First-principles data

polar Pca2_1 ZrO2(001) slab between the Ti faces of two TiN(111) electrodes shorted together, 8 cation planes thick, rock-salt TiN strained to fit the film, abrupt single-domain model, polarization counted from cubic fluorite, with 1/2 O removed for each outermost cation at its top interface, polarized toward the top interface | RPBE on r2SCAN+rVV10 geometries (remark: not checked against measurements; includes any change in the interface's reconstruction) | ΔE vs. stoichiometric interface (ref. O2, 0 K, no correction): 4.53 eV per O removed